Within GGA-PBEsol, Mn3Fe3Co2Ni4 (P4mm) is found to have a cell length a of 2.438 Å and a c lattice constant of 21.15 Å. A (100) slab of gallium aluminum antimonide GaAlSb₂ (Pmn2₁) (thickness t = 13.0 Å) was studied in HSE, where its E_vac − E_CBM equals 3.7 eV.